DFT results

PBEsol run on intragranular diffusion of Ar in bulk Ru (remark: the same calculation in r2SCAN missed its lab check) finished: energy of Ar in the substitutional position above its ground-state configuration there = 0.00 eV, E(Ar_Ru + V_Ru pair) − E(most stable Ar state there) = 0.90 eV